We ran optB88-vdW on a sheet of rhombohedral ordered PtS0.5Te0.5 [No. 160] (1 ML) and found that its electronic density of states near the Fermi level (within about 0.2 eV) is 0.578 states/eV per atom. We ran GGA-PBE on the (100) surface of HfZrSiGe [Pmn21] (5.7 Å film) and found that its electronic density of states near the Fermi level (within about 0.2 eV) is 0.394 states/eV per atom. When the (100) face of orthorhombic ordered TiSe0.5S0.5 [No. 44] (4.9 Å thin film) is calculated with rVV10, the electronic density of states near the Fermi level (within about 0.2 eV) is 0.890 states/eV per atom. When orthorhombic Ta2WCN2 [No. 38] is calculated with GGA-PBE, the electronic density of states near the Fermi level (within about 0.2 eV) is 0.140 states/eV per atom, the Voigt–Reuss–Hill shear modulus is 182.3 GPa, the polycrystalline Young's modulus (Hill) is 458.0 GPa, the Voigt-Reuss-Hill Poisson ratio ν_VRH is 0.256, the longitudinal sound velocity vl (polycrystalline) is 6.282 km/s and the shear sound speed (polycrystalline) is 3.596 km/s. We ran GGA-PBEsol on rhombohedral FeNiAs4 [No. 166] and found that its electronic density of states near the Fermi level (within about 0.2 eV) is 0.580 states/eV per atom. When the (100) face of orthorhombic LiIr3 [No. 44] (8.0 Å thin film) is calculated with DFT-LDA, the electronic density of states near the Fermi level (within about 0.2 eV) is 0.877 states/eV per atom. When TiPdSi2 [Pmn21] is calculated with GGA-PBE, the electronic density of states near the Fermi level (within about 0.2 eV) is 0.416 states/eV per atom. When a sheet of 2H-TaS2 (thickness of 2 layers) is calculated with PBE+D3(BJ), the electronic density of states near the Fermi level (within about 0.2 eV) is 0.738 states/eV per atom. When NaCl-type InP is calculated with r²SCAN, the electronic density of states near the Fermi level (within about 0.2 eV) is 0.495 states/eV per atom and the average band velocity magnitude at EF is 7.052 10⁵ m/s. We ran GGA-PBE on face-centered cubic Cu and found that its electronic density of states near the Fermi level (within about 0.2 eV) is 0.306 states/eV per atom and its average band velocity magnitude at EF is 10.86 10⁵ m/s. When the (010) face of orthorhombic ordered NiSi0.5Ge0.5 [No. 26] (5.7 Å thin film) is calculated with r²SCAN, the electronic density of states near the Fermi level (within about 0.2 eV) is 0.604 states/eV per atom. When the (110) face of cubic MgAg [No. 221] (11.4 Å thin film) is calculated with GGA-PBE (remark: doubtful), the electronic density of states near the Fermi level (within about 0.2 eV) is 0.309 states/eV per atom. When trigonal FeCo2 [No. 164] is calculated with revPBE, the electronic density of states near the Fermi level (within about 0.2 eV) is 0.986 states/eV per atom, the average band velocity magnitude at EF is 3.074 10⁵ m/s, the spin polarisation in the vicinity of the Fermi level is -57.20 % and the maximum spin magnetic moment on a single atom is 2.366 μ_B. When the (010) face of orthorhombic Fe3Co [No. 65] (6.0 Å thin film) is calculated with GGA-PBE, the electronic density of states near the Fermi level (within about 0.2 eV) is 0.912 states/eV per atom, the spin polarisation in the vicinity of the Fermi level is -58.34 % and the maximum spin magnetic moment on a single atom is 2.739 μ_B. We ran GGA-PBEsol on the (11-20) face of hexagonal La2Al2I [No. 194] (4.4 Å thin film) and found that its electronic density of states near the Fermi level (within about 0.2 eV) is 1.081 states/eV per atom. We ran GGA-PBEsol on the (110) face of tetragonal AgCuAl2 [No. 99] (8.0 Å thin film) and found that its electronic density of states near the Fermi level (within about 0.2 eV) is 0.372 states/eV per atom.